At the r2SCAN+rVV10 level, the reaction WCl4* → WCl3* + Cl* (further dissociation; following WCl5 → WCl4* + Cl*; the grafted W is bonded to four Rh of the surface) on pristine Rh(111) surface (0.99 nm² cell) (remark: other bonds change too; r2SCAN+rVV10's magnetism here may be an artefact) shows a zero-point vibrational energy (ZPVE) correction to the reaction energy of 0.00 eV.

According to r2SCAN+rVV10, the ligand transfer F* + AlCl(CH3)2 → Cl* + AlF(CH3)2, which hands Cl to a top Ga atom (originally bonded to 5 F; already with 2 Cl in place of as many F) on fivefold site of GaF₃(01-12) (2.01 nm² cell) (remark: other bonds change too; the ligand ends on another atom) has a ZPE correction to the reaction energy (separated reactants → separated products) of -0.01 eV.

At the r2SCAN+rVV10 level, the etch step (*C)3CF + F(g) → (*C)2CF2 + *C• (F• breaking the C-C back bond) on diamond(111), with one F on each top C atom (0.88 nm² cell) (remark: its electronic state is in doubt) shows a zero-point contribution to the reaction energy, referenced to the separated reactants and taken to the product of 0.07 eV.

At the r2SCAN+rVV10 level, the reaction GeCl4(g) + H* → GeCl3* + HCl(g) (exchange with a surface group; the two bonds swap partners) at a surface Ge atom on H-terminated Ge(001)-(2×1) (2.56 nm² cell) shows a ZPE correction to the reaction energy, separated reactants → separated products of -0.04 eV.

According to r2SCAN+rVV10, the etch step *WBr4 + *Br → WBr5(g) (the W is an adatom, and takes Br from the terrace) on (110) surface of tungsten carrying 3.5 Br per nm² on the terrace (1.13 nm² cell) (remark: other bonds change too; the open-shell product is less sure) has a zero-point contribution to ΔE_rxn to the separated products of -0.02 eV.

At the r2SCAN+rVV10 level, the reaction Si-O + HBr → Si-Br + H-O of one molecule with one Si-O bond in amorphous SiOCN with 11% H (modelled as Si40O40N18C10H14) (at one 1.62 Å bond picked as typical, with the attacked Si bonded to 3 O and 1 N, and the leaving O to 2 Si at an angle of 120° to the bond) (remark: the glass is a bond-switching model; the attacked bond doesn't fully break) shows a ZPE correction to ΔE_rxn (relative to the separated gas molecule and glass) of 0.14 eV.

According to r2SCAN+rVV10, the etch step *ZrCl + *O + HCl(g) → *ZrCl-Cl + *O-H, where Cl is shared with Zr (HCl splitting its H-Cl bond; once the site has reacted with 1 HCl) on bare monoclinic ZrO2(-111) (1.33 nm² cell) has a zero-point contribution to the reaction energy, referenced to the separated reactants and taken to the product of 0.14 eV.

At the r2SCAN+rVV10 level, the etch step F2(g) → F (on a further Si and a further Si) + F (on the site's neighbour Si), with the surface's Si-Si parted (the first reaction of F2 near the Si-Si back bond of (*Si)2(*SiH)SiH; biaxially strained by -2%) on Si(100)-2×1 with the dangling bond of every dimer atom saturated by one H (1.14 nm² cell) shows a vibrational zero-point correction to the product energy with respect to the infinitely separated reactants of 0.04 eV.

At the r2SCAN+rVV10 level, the reaction Al-O + HCl → Al-Cl + H-O of one molecule with one Al-O bond in amorphous LaAlO3 (at one 1.76 Å bond picked as typical, with the attacked Al bonded to 4 O, and the leaving O to 2 Al and 1 La at angles of 120° and 134° to the bond) (remark: a learned potential made the glass; other bonds change too; the molecule falls apart with no barrier; the attacked bond doesn't fully break) shows a ZPE correction to ΔE_rxn (relative to the separated gas molecule and glass) of 0.17 eV.

At the r2SCAN+rVV10 level, the reaction I* + H* → HI(g) (recombinative desorption) at facing atoms of two dimer rows (Ge-I and Ge-H) on (001)-(2×1) surface of Si, clean away from the reaction site (2.36 nm² cell) (remark: a state with two lone dangling bonds may have a lower, spin-polarized form) shows a ZPE(separated products) − ZPE(initial state) of -0.09 eV.

According to r2SCAN+rVV10, the reaction SiH4(g) + NH2* → NH(SiH3)* + H2(g) (exchange with a surface group; the molecule's Si atom gives one of its own H atoms to the leaving group, and takes the surface's) at a surface Ga atom on GaN (10-10) surface, otherwise clean (a neighbouring N bears H, 1.32 nm² cell) (remark: other bonds change too; the reference surface relaxed to a lower form; the surface rearranged as it relaxed) has a ZPE correction to the reaction energy, separated reactants → separated products of -0.16 eV.

According to r2SCAN+rVV10, the reaction O-H* + Ge(OMe)4 → O-Ge(OMe)3* + MeOH (first ligand exchange) on hydroxylated α-Al₂O₃(0001) surface with 15.3 nm⁻² of bridging OH (1.37 nm² cell) has a ZPE correction to the reaction energy from separated reactants to separated products of -0.05 eV.

According to r2SCAN+rVV10, the etch step (*N)2(*NH)SiF + HCl(g) → (*N)(*NH)SiClF + *NH (HCl breaking the Si-N back bond (to *N)) on β-Si3N4(0001) with 6.0 NH2 and 6.0 NH per nm² (1.50 nm² cell) has a zero-point contribution to the reaction energy, referenced to the separated reactants and taken to the product of 0.14 eV.

According to r2SCAN+rVV10, the etch step (*Br)2(*O)2(*OH)Zn → the surface without it + ZnBr2(g) (ZnBr2 leaving; once the site has reacted with 2 HBr) on bare wurtzite ZnO(10-10) (1.34 nm² cell) has a zero-point contribution to ΔE_rxn to the separated products of -0.02 eV.

At the r2SCAN+rVV10 level, the reaction Al-O + HCl → Al-Cl + H-O of one molecule with one Al-O bond in a-Al₂SiO₅ (at one 1.91 Å bond picked as typical, with the attacked Al bonded to 6 O, and the leaving O to 3 Al at angles of 95° and 164° to the bond) (remark: a learned potential made the glass; other bonds change too; the molecule falls apart with no barrier) shows a ZPE correction to ΔE_rxn (relative to the separated gas molecule and glass) of 0.19 eV.

At the r2SCAN+rVV10 level, the reaction SiH4(g) → SiH3* + H* (dissociative adsorption) at the two atoms of one dimer (bare As and bare As) on clean AlAs(001)-c(4×4)β (the dimer is the middle one of its block, 1.28 nm² cell) (remark: other bonds change too) shows a zero-point correction to the energy of reaction, from isolated reactants to the product of 0.01 eV.